First-principles data

Compound & Case & Functional & Remark & Result \\
\hline
isolated neutral C–As atom pair & lowest electronic state found, relative to the separated-atom limit & scalar-relativistic r2SCAN & not checked against measurements & interaction energy (0.9 Å apart) 52.45 eV; interaction energy (1 Å apart) 30.38 eV; interaction energy (1.1 Å apart) 15.93 eV; interaction energy (1.2 Å apart) 6.735 eV; interaction energy (1.3 Å apart) 1.133 eV; interaction energy (1.4 Å apart) -2.084 eV \\
isolated neutral Al–Ba atom pair & lowest electronic state found, relative to the separated-atom limit & scalar-relativistic ωB97M-V & not checked against measurements & interaction energy (0.25 Å apart) 7653.6 eV; interaction energy (0.3 Å apart) 5100.4 eV; interaction energy (0.35 Å apart) 3502.6 eV; interaction energy (0.4 Å apart) 2458.8 eV; interaction energy (0.45 Å apart) 1779.3 eV; interaction energy (0.5 Å apart) 1328.5 eV \\
an isolated pair of neutral Fe and Nb atoms & lowest electronic state found, relative to the separate atoms & scalar-relativistic r2SCAN & not checked against measurements & interaction energy (0.6 Å apart) 963.2 eV; interaction energy (0.7 Å apart) 526.0 eV; interaction energy (0.8 Å apart) 288.4 eV; interaction energy (0.9 Å apart) 162.9 eV; interaction energy (1 Å apart) 93.59 eV; interaction energy (1.1 Å apart) 53.53 eV \\
isolated neutral B–W atom pair & lowest electronic state found, relative to the separated-atom limit & scalar-relativistic LDA & not checked against measurements & interaction energy (0.15 Å apart) 10797.6 eV; interaction energy (0.2 Å apart) 5941.2 eV; interaction energy (0.25 Å apart) 3609.3 eV; interaction energy (0.3 Å apart) 2352.0 eV; interaction energy (0.35 Å apart) 1594.2 eV; interaction energy (0.4 Å apart) 1107.2 eV \\
an isolated pair of neutral Ne and Si atoms & lowest electronic state found, relative to the separate atoms & scalar-relativistic MP2 & not checked against measurements & interaction energy (0.35 Å apart) 942.2 eV; interaction energy (0.4 Å apart) 673.9 eV; interaction energy (0.45 Å apart) 500.7 eV; interaction energy (0.5 Å apart) 385.7 eV; interaction energy (0.6 Å apart) 250.0 eV; interaction energy (0.7 Å apart) 149.0 eV \\
isolated neutral Co–Rb atom pair & lowest electronic state found, relative to the separated-atom limit & scalar-relativistic r2SCAN & not checked against measurements & interaction energy (0.25 Å apart) 10212.6 eV; interaction energy (0.3 Å apart) 6760.5 eV; interaction energy (0.35 Å apart) 4472.6 eV; interaction energy (0.4 Å apart) 3080.1 eV; interaction energy (0.45 Å apart) 2208.9 eV; interaction energy (0.5 Å apart) 1617.9 eV \\
isolated neutral Cd–I atom pair & lowest electronic state found, relative to the separated-atom limit & scalar-relativistic r2SCAN & not checked against measurements & interaction energy (1.4 Å apart) 51.38 eV; interaction energy (1.5 Å apart) 33.94 eV; interaction energy (1.6 Å apart) 22.34 eV; interaction energy (1.8 Å apart) 9.135 eV; interaction energy (2 Å apart) 2.951 eV; interaction energy (2.2 Å apart) 0.115 eV \\
isolated neutral Fe–Ru atom pair & lowest electronic state found, relative to the separated-atom limit & scalar-relativistic Hartree-Fock & not checked against measurements & interaction energy (2 Å apart) 2.363 eV \\
an isolated pair of neutral Ar and Zr atoms & lowest electronic state found, relative to the separate atoms & scalar-relativistic r2SCAN & not checked against measurements; r2SCAN's free Zr atom has a configuration that isn't the lowest in CCSD(T) & interaction energy (1.6 Å apart) 14.07 eV; interaction energy (1.8 Å apart) 6.647 eV; interaction energy (2 Å apart) 3.103 eV; interaction energy (2.2 Å apart) 1.365 eV; interaction energy (2.4 Å apart) 0.556 eV; interaction energy (2.6 Å apart) 0.209 eV \\
isolated neutral Ge–Pb atom pair & lowest electronic state found, relative to the separated-atom limit & scalar-relativistic PBE0 & not checked against measurements & interaction energy (0.35 Å apart) 9056.2 eV; interaction energy (0.4 Å apart) 6249.0 eV; interaction energy (0.45 Å apart) 4422.0 eV; interaction energy (0.5 Å apart) 3156.6 eV; interaction energy (0.6 Å apart) 1674.2 eV; interaction energy (0.7 Å apart) 958.7 eV \\
isolated neutral Kr–Tc atom pair & lowest electronic state found, relative to the separated-atom limit & scalar-relativistic r2SCAN & not checked against measurements & interaction energy (0.3 Å apart) 9580.4 eV; interaction energy (0.35 Å apart) 6405.5 eV; interaction energy (0.4 Å apart) 4507.8 eV; interaction energy (0.45 Å apart) 3256.7 eV; interaction energy (0.5 Å apart) 2322.1 eV; interaction energy (0.6 Å apart) 1263.4 eV \\
an isolated pair of neutral Zr and Os atoms & lowest electronic state found, relative to the separate atoms & scalar-relativistic ωB97M-V & not checked against measurements & interaction energy (0.35 Å apart) 10224.0 eV; interaction energy (0.4 Å apart) 7023.9 eV; interaction energy (0.45 Å apart) 4923.9 eV; interaction energy (0.5 Å apart) 3475.1 eV; interaction energy (0.6 Å apart) 1845.5 eV; interaction energy (0.7 Å apart) 1058.3 eV \\